Simulation summary

* In-O bond breaking by H2O in the water-solvated In(OH)F(H$_2$O)-OIn(OH)$_2$(H$_2$O) cluster model of In$_2$O$_3$, 3 further explicit waters, in pure water, hydrolysis: ωB97M-V/SMD//B3LYP-D4 (remark: this method missed its lab check; the change with temperature is unreliable; the metal has fewer neighbors than in many solids, so may react far more easily than its film; the metal may hold too few waters; ωB97M-V's barriers on metals are below measured ones; forms with a further bridge, which can be much lower, were left out) Gibbs energy of activation at 80 °C taken as the largest increase from the reactants or any preceding minimum 47.0 kJ/mol, log10 k (Eyring, per bond, k in s⁻¹, 80 °C, pure water) 5.9, Gibbs energy of activation at 160 °C taken as the largest increase from the reactants or any preceding minimum 48.1 kJ/mol, log10 k (Eyring, per bond, k in s⁻¹, 160 °C, pure water) 7.1
* O(2×1)/Mo(110) with threefold-hollow adsorption at θ_O = 0.5, O atom (bonded to C and Hf, and to Mo of the surface) of intact adsorbed Hf(OMe)4, coverage 0.89 per nm²: PBEsol ΔSCF on r²SCAN+rVV10 geometries (remark: its lab check passed, but had no case like this) E$_B$(O 1s) (E$_F$ = 0, calibrated to one experimental line) 531.64 eV